Simulation summary

tetragonal Ca<sub>2</sub>Sn<sub>2</sub>AsP(110) surface in P4mm, 11.8 Å thick film; BEEF-vdW (remark: doubtful: it includes the strain energy of another functional's geometry); surface formation energy: 0.5 J m⁻²
monoclinic Ga<sub>2</sub>AlAs<sub>2</sub>Sb in Pm, neutral vacant As site (site 4 of 4), 24-atom simulation cell; HSE06 hybrid DFT; calculated HOMO-LUMO gap: 0.000 eV
rhombohedral Mg<sub>2</sub>SeTe(11-20) surface in R-3m, 12.1 Å thick film; GGA-PBEsol; VBM depth below vacuum: 4.8 eV
monoclinic Ga<sub>2</sub>AlB<sub>2</sub>P<sub>5</sub> in Cm, Cd atom occupying a Ga lattice site (site 2 of 2), sublattice concentration 1/10; PET-OMat-S (machine-learned potential); ΔE<sub>sub</sub>: 1.2 eV
rhombohedral Ir<sub>2</sub>Cu<sub>3</sub>(10-11) surface in R-3m, 4.6 Å thick film; SOGGA; electron work function: 5.0 eV
tetragonal VNi(001) surface in P4/nmm, 10.8 Å thick film; r2SCAN meta-GGA; electron work function: 3.8 eV
tetragonal Y<sub>2</sub>RuCo in P4/mmm, Rh atom occupying a Co lattice site, sublattice concentration 1/8; MACE-MPA-0 (machine-learned potential); ΔE<sub>sub</sub>: -1.6 eV
SrCo2Ga2 in I4/mmm, (100) surface, 4.1 Å film; HISS; N(E) within ~0.2 eV of E<sub>F</sub>: 0.407 states/eV per atom; largest local magnetic moment (spin contribution): 1.996 μ_B
cubic Pd<sub>2</sub>P(311) surface in Fm-3m, 8.5 Å thick film; GGA-PBEsol; electron work function: 4.8 eV
cubic MgLi<sub>3</sub> in Pm-3m, Pb atom occupying a Li lattice site, sublattice concentration 1/24; SOGGA; N(E) within ~0.4 eV of E<sub>F</sub>: 0.436 states/eV per atom
rhombohedral cobalt (Co) in R-3m, (0001) surface plane, 22.6 Å thick film; r2SCAN meta-GGA; magnetic moment: 1.8 μB per atom
tetragonal Pb<sub>4</sub>SnTe<sub>5</sub>(110) surface in I4/mmm, 9.6 Å thick film; GGA-PBEsol; VBM depth below vacuum: 4.4 eV